crystal & symmetry & case & method & remark & result \\
\hline
monoclinic (P21/c) HfO2 with Ni on 6.25% of the cation sites and compensating vacancies on 3.12% of the O sites & - & stress-free, one quasi-random Hf30Ni2O62 cell & DFT (LDA) & the gap is narrow, which makes responses unsure & mean static permittivity (at fixed strain) 17.0; lowest principal static permittivity (at fixed strain) 14.3; middle principal static permittivity (at fixed strain) 17.6; highest principal static permittivity (at fixed strain) 19.0 \\
amorphous In-Zn oxide (In:Zn = 1:2) & - & O atom (bonded to 1 In and 3 Zn; 3.18 Å from the defect) at an O vacancy (charge 0; the missing O was bonded to 2 In and 2 Zn; nearest metals Zn at 1.7 Å, In at 1.8 Å, In at 2.1 Å, Zn at 2.9 Å and Zn at 3.5 Å) & HSE06 on r²SCAN geometries & such values missed their lab check; a learned potential made the glass; it may ionize in a larger cell & quadrupole coupling C_Q of ¹⁷O 2.79 MHz \\
Ru & P63/mmc & interstitial N-N pair, 96-site supercell, 3.54 Å apart, sharing 1 host neighbour, each N beside 6 Ru & RPBE on rescaled r²SCAN geometries & not checked against measurements & binding energy (positive if they attract) -0.109 eV \\
gas-phase reaction SnCl3(NHiPr) → SnCl3(NH2) + propene & - & - & transition-state theory on ωB97M(2)//PBE0-D3(BJ) & not checked against measurements & log10 of the high-pressure rate constant in s⁻¹ (200 °C) -19.1; log10 of the high-pressure rate constant in s⁻¹ (300 °C) -13.4; log10 of the high-pressure rate constant in s⁻¹ (400 °C) -9.4 \\
Si-I & - & Zn_Si-Sb_Si associate, charge 0, spin 1/2, about Cs symmetry, nucleus: Sb with 3 Si at 2.54 Å and 1 Zn at 2.57 Å, part of the defect, 3.91 Å from the atom with the most spin & r²SCAN on HSE06 geometries & probably depends on the cell's size & quadrupole coupling eQVzz/h of ¹²¹Sb 289 MHz; net spin on the atom (in its Voronoi cell) 0.004 electrons \\
α-quartz SiO2 & - & point defect C_O, net spin 0 μB at charge +2 and 1 μB at charge +1 & DFT-HSE06 & one charge is never the lowest (negative U); such values missed their lab check & emission width at 0 K (electron capture at charge +2) 0.79 eV \\
single Si-for-Ni substitution 0.1 Å deep in the Ni/Si-terminated NiSi(010) slab & - & axes b < a < c & rev-vdW-DF2 & this method missed its lab check on pure metals & substitution energy (Si taken from solid Si, Ni returned to ferromagnetic solid Ni) 0.78 eV; segregation energy (from the like site 5.0 Å deep, negative if this site is favored) -1.81 eV \\
two-Si-backed N dangling-bond trap near the Si3N4-on-Si(001) interface & - & 3.1 Å into the amorphous Si3N4 from interface 1, total charge 0, reaction: N• + H2 → N-H + H & HISS & one path at one site in one model; not checked against measurements & energy of the transition state relative to the neutral dangling bond alone and H2 in the gas 0.61 eV; reaction energy from separated reactants to separated products -0.35 eV \\
bare W(110) & - & reaction HfCp(NMe2)3 → C11H22HfN3* + H* (by C-H scission; HfCp(NMe2)3 = (cyclopentadienyl)tris(dimethylamido)hafnium) at a full inhibitor layer of 1,3-dimethylimidazol-2-ylidene (bound by IMe → C5H7N2* + ½ H2; 3.4 per nm²), 1.48 nm² cell, gas at 10 Pa & transition-state theory on rev-vdW-DF2//r²SCAN+rVV10 & not checked against measurements; a product has no bond to the surface, and might desorb; an unconfirmed saddle; with estimated vibrations & log10 of the reverse rate constant in s⁻¹ (250 °C) 2.2 \\
gas-phase dissociative electron attachment e⁻ + V(OMe)2 → V(OMe)⁻ + OCH3 & - & - & ωB97M-V//ωB97X-D3(BJ) & not checked against measurements & thermochemical threshold energy at 0 K 3.98 eV \\
gas-phase dissociation Si(tBu)Cl2 → SiCl2 + tBu & - & - & r²SCAN-D4//ωB97X-D3(BJ) & not checked against measurements & bond dissociation energy at 0 K 1.70 eV \\
a free-standing (010) film of 2 cation layers cut from polar orthorhombic (Pca21) HfO2 & - & polar axis c, with 2 H2O taken up on each face per 26 Å² cell & PBEsol on r²SCAN+rVV10 geometries & not checked against measurements & energy relative to the bulk monoclinic (P21/c) phase and free H2O at 0 K -63.2 meV per cation; energy of the crystal that it was cut from relative to the bulk monoclinic (P21/c) phase 60.0 meV per cation \\
the gas-phase reaction Al(iPr)3 → Al(iPr)2 + iPr & - & - & a collision-limit estimate on r²SCAN-D4//PBE0-D3(BJ) & not checked against measurements & log10 of an upper bound on the high-pressure rate constant in s⁻¹ (200 °C) -9.1; log10 of an upper bound on the high-pressure rate constant in s⁻¹ (300 °C) -4.0; log10 of an upper bound on the high-pressure rate constant in s⁻¹ (400 °C) -0.5 \\
GaAs (F-43m) with 6.25% of the Ga atoms replaced by Sn (1.4×10²¹ cm⁻³) & - & periodic array of neutral dopants, at the undoped r2SCAN lattice, no spin-orbit coupling & DFT-r2SCAN & not checked against measurements & band velocity relative to the undoped band's (corrected for the array's band folding, at the Fermi surface) 0.99; spectral weight kept by the unfolded band (at the Fermi surface) 85 %; share of the band on Sn (at the Fermi surface) 12 %; share of the band on the replaced atom before doping (at the Fermi surface) 3.9 % \\
hydroxylated monoclinic ZrO2 (-111) facet with 4.5 μ-OH groups per nm² & - & adsorbed product of the step O-Zr(NEtMe)3* + H2O → O-Zr(NEtMe)2(OH)* + HNEtMe (earlier: Zr(NEtMe)4 binds at O-H and loses NEtMe as HNEtMe), coverage 0.75 per nm² & r²SCAN on r²SCAN+rVV10 geometries & the product may have lower forms & shift of the vacuum level by the adsorbate (relative to the adsorbate-free surface) -0.37 eV \\
Si dangling bond (backed by two Si and one O) near the interface of SiO2 on Si(001) (model 3) & - & 0.7 Å into the Si from interface 2, total charge 0, reaction: Si-H → H in one of that atom's back bonds & HISS & one path at one site in one model; the same calculation in HSE06 missed its lab check & forward barrier 2.18 eV; reverse barrier 0.10 eV; reaction energy (final less initial state) 2.08 eV \\
Mo_Ir defect 2.3 Å beneath the Al/Ir-terminated (110) surface of IrAl & - & - & BEEF-vdW on rescaled rev-vdW-DF2 geometries & the same calculation in rev-vdW-DF2 missed its lab check on pure metals & substitution energy (Mo taken from solid Mo, Ir returned to solid Ir) 2.38 eV; segregation energy (from the like site 4.4 Å deep, negative if this site is favored) 0.27 eV \\
wurtzite AlN with Mg on 16.7% of the cation sites and Si on 16.7% of the cation sites & - & (0001) film at +3% biaxial strain, one quasi-random Al32Mg8Si8N48 cell & DFT (LDA) & not checked against measurements & longitudinal sound speed along c at open circuit 9.81 km/s \\
gas-phase reaction MoO2Cl2 → MoOCl2 + O & - & - & a collision-limit estimate on ωB97M(2)//PBE0-D3(BJ) with Lindemann falloff & not checked against measurements & log10 of an upper bound on the rate constant in s⁻¹ (300 °C, in 100 Pa of N2) -37.9 \\
gaseous BMe(PH3) & - & name: methyl(phosphine)boron & binary-encounter-Bethe (BEB) theory on Hartree-Fock orbitals with an ωB97M-V threshold & not checked against measurements; a ground state's spin is unsure & total electron-impact ionization cross section at 50 eV 10.2 Å²; total electron-impact ionization cross section at 70 eV 10.3 Å²; total electron-impact ionization cross section at 100 eV 9.66 Å²; total electron-impact ionization cross section at 200 eV 7.25 Å²; total electron-impact ionization cross section at 500 eV 4.08 Å²; total electron-impact ionization cross section at 1000 eV 2.43 Å² \\
clean (111) facet of Cu & - & reaction HfCp(NMe2)3 → Hf(C5H5)(NMe2)2* + NMe2* (HfCp(NMe2)3 = (cyclopentadienyl)tris(dimethylamido)hafnium) at a full inhibitor layer of ethanol (bound by EtOH → C2H5O* + ½ H2; 4.7 per nm²), less one molecule per cell,, 1.48 nm² cell & rev-vdW-DF2//r²SCAN+rVV10 & not checked against measurements; an unconfirmed saddle; includes a rearrangement of the surface; the inhibitors move aside, over an unknown barrier & transition-state energy (relative to the separated reactants) -0.24 eV; activation barrier (from the adsorbed state) 0.46 eV; shift of the transition-state energy by the inhibitor (inhibited less uninhibited surface, each at its best site) -0.05 eV \\
the aqueous cleavage of the Ge-O bond of GeF3-OGe(OH)3 (a cluster model of GeO2) by HF2⁻ & - & 3 further explicit waters, etchant at 1 mol/L, an alternative to the lowest path found, associative path & LC-ωPBE-D3(BJ)/SMD//B3LYP-D4 & this method missed its lab check; rough, as a constrained structure stands in for a saddle & Gibbs energy barrier at 25 °C (largest rise from the reactants or any minimum reached first) 52.4 kJ/mol \\
CrB-type SrGe & Cmcm & r2SCAN structure, axes c < a < b & r²SCAN + Boltzmann transport with a constant mean free path & this method missed its lab check; so anisotropic that a polycrystal's value can lie far from the mean & ordinary weak-field Hall coefficient at 295 K (negative if electron-like) (field along a) -19.1 ×10⁻¹⁰ m³/C; ordinary weak-field Hall coefficient at 295 K (negative if electron-like) (field along b) 7.84 ×10⁻¹⁰ m³/C; ordinary weak-field Hall coefficient at 295 K (negative if electron-like) (field along c) -17.5 ×10⁻¹⁰ m³/C; ordinary weak-field Hall coefficient at 295 K (negative if electron-like) (averaged over directions) -9.59 ×10⁻¹⁰ m³/C \\
dissociative ionization of gaseous SeBr(NH2) into Se(NH2) + Br⁺ + 2 e⁻ by electron impact & - & - & CCSD(T)//ωB97X-D3(BJ) & not checked against measurements & thermochemical threshold energy at 0 K 13.74 eV \\
Cd in place of Al at the 180° domain wall on (10-10) in wurtzite AlN & - & the zigzag inversion boundary IDB*, charge -1, one defect per 93 Å² of wall, wall moving held flat & HSE06 on r²SCAN+rVV10 geometries & not checked against measurements & barrier for the same area of wall without the defect 3.071 eV \\
pristine C54-TiSi2(001) & - & reaction Hf(NMe2)4 → Hf(NMe2)3* + NMe2* (Hf(NMe2)4 = tetrakis(dimethylamido)hafnium) at a full inhibitor layer of 3-hexyne (bound by hexyne → C6H9* + H*; 2.6 per nm²), 1.57 nm² cell, gas at 10 Pa & transition-state theory on r²SCAN+rVV10 & not checked against measurements; the slab has a lower form; with estimated vibrations & log10 of the prefactor of the reaction from the adsorbed state in s⁻¹ (250 °C) 8.1; log10 of the rate constant of the reaction from the adsorbed state in s⁻¹ (250 °C) -16.6 \\
Mo3Si & Pm-3n & free-standing 0.78 nm thick (110) film, 9 atomic layers, both faces Si-terminated, 300 K, current along [1-10] & PBEsol on rescaled r²SCAN geometries & not checked against measurements & ballistic conductance per width 5.22 G₀/nm; ballistic conductance per cross-sectional area 0.523 ×10¹⁵ S/m²; ratio to the bulk's ballistic conductance per area 0.678; ratio to the bulk's conductivity (at the same constant relaxation time) 0.423 \\
single Re atom on freestanding 1H-phase WSe2 monolayer with two Se vacancies on opposite faces at nearest sites & - & - & RPBE on r²SCAN+rVV10 geometries & not checked against measurements; leaving the opening costs more & barrier to pass through the sheet from where it lands 1.32 eV; barrier to pass through the sheet from its deepest site 1.41 eV \\
wurtzite AlN with La on 8.33% of the cation sites, with the dopants confined to every second basal plane & - & stress-free, Al44La4N48 cell & DFT-PBEsol & the same calculation in r2SCAN+rVV10 missed its lab check & optical permittivity perpendicular to c 5.13; optical permittivity along c 5.21 \\
a-In–Ga–Zn–O with cation ratio In:Ga:Zn = 2:1:1 & - & O atom (bonded to 4 In; 3.45 Å from the defect) at interstitial H (charge -1; as a hydroxyl; nearest metals In at 2.8 Å, In at 2.8 Å, In at 2.9 Å, In at 3.0 Å and In at 3.1 Å) & DFT-r2SCAN & not checked against measurements; a learned potential made the glass; it may ionize in a larger cell; metals trap two of the electrons, and in HSE06 such forms are almost never as stable as charge +1; includes a lasting rearrangement of the glass; without the cell's charged background, about 0.2 eV higher per unit of positive charge; with the core hole its sign may differ & initial-state O 1s binding-energy shift (relative to its element's mean in the defect-free film) 0.18 eV; initial-state O 1s binding-energy shift (relative to the same atom without the defect) 0.03 eV \\
Rh & Fm-3m & free-standing 0.44 nm thick (111) film, 2 atomic layers & DFT-r2SCAN & the relaxation wasn't fully converged; magnetic here, unlike the bulk, perhaps spuriously & relaxed interlayer spacing (layers 1 and 2 from the top) 2.130 Å \\
A-type La2O3 & - & point defect H_i, in the lowest form on its migration path & DFT-HSE06 & not checked against measurements & relaxation volume (charge -1, Fermi level at the valence band top) 3.5 Å³; relaxation volume (charge -1, Fermi level at the conduction band bottom) 2.6 Å³ \\